First-principles data

compound & symmetry & system & method & remark & volume [Å³ per atom] \\
\hline
CaLaCoGa & F-43m, cubic & - & HSEsol & not the ground state & 24.3 \\
ordered Mg₀.₇₅Zn₀.₂₅O & Pm-3m, cubic & +1% biaxial strain parallel to (001) & PET-MAD-S 1.6 (machine-learned potential) & - & 9.5 \\
ordered Ba₀.₅Ca₀.₅Se & P6₃/mmc, hexagonal & - & PET-MAD-S 1.6+D3(BJ) (machine-learned potential) & - & 30.3 \\
TiGaSi & Cmcm, orthorhombic & under 6 GPa & LDA & - & 13.8 \\